Simulation summary

[PBEsol (partly with r2SCAN force constants) + T-matrix and Boltzmann transport] 3C-SiC (F-43m), Mg-for-Si substitution, charge -2, no free-carrier scattering, 1e20 defects/cm³, 300 K, relaxation-time approximation (remark: the same calculation in r2SCAN missed its lab check on dopants that give free carriers; the defect's scattering is probably a little low; may not be converged in the phonon mesh): vibrational frequency below which modes carry 50% of the phonon heat flux = 4.0 THz, phonon mean-free-path threshold below which 50% of heat conduction occurs = 860 nm